## fcc cobalt, (111) face, 6.1 Å film
optB88-vdW results
magnetization M: 1.67 Bohr magnetons per atom

## cubic CuGaAl (F-43m, cubic), neutral gallium vacancy (V(Ga)), 24-atom cell
r²SCAN results
mean outward relaxation of the nearest neighbours around the defect: 0.018 Å
maximum host-atom displacement: 0.018 Å

## hcp silver, (0001) face, 9.7 Å film
SCC-DFTB (tight binding) results
near-Fermi-level density of states (DOS, window half-width ≈ 0.2 eV): 0.363 states/eV per atom

## L12 Ni3Fe (Pm-3m, cubic), (111) face, 8.2 Å film
WC results
magnetization M: 1.22 Bohr magnetons per atom